Computed values

compound; symmetry; system; method; result
PbZnSSe; R3m, rhombohedral; -; r²SCAN; formation energy -0.63 eV per atom
ordered Ga0.5Al0.5Se; P-6m2, hexagonal; under biaxial strain of -2% in the (0001) plane; r2SCAN+D3(BJ); volume 24.0 Å³ per atom
bismuth oxide; P-42_1c, tetragonal; under biaxial strain of +1% in the (001) plane; r²SCAN; mean electron effective mass 0.36 electron masses
ordered Ta0.5Nb0.5O2; Pmn2_1, orthorhombic; P = 10 GPa; GGA-PBEsol; calculated band gap 0.00 eV